Simulation summary

r²SCAN+rVV10 gives Sn(NMe2)4 adsorbed on Si(111), with one Cl on each top Si atom (coverage 0.87 per nm², intact) a shortest nonbonded N···Cl distance between adsorbate N and surface Cl of 3.16 Å, a largest-magnitude change in Sn-N bond length on adsorption (signed) of 0.019 Å and a largest-magnitude change in C-H bond length on adsorption (signed) of 0.012 Å.